Ca3Ag3As2P (P-62c, no. 190) / GGA-PBEsol / energy per atom referenced to the P-62m atomic arrangement: -4.442 meV atom⁻¹
ordered Ta0.5Nb0.5N (P-6, no. 174) / LDA (VWN) (remark: doubtful: it includes the strain energy of another functional's geometry) / energy per atom referenced to the P-62m atomic arrangement: -1.612 meV atom⁻¹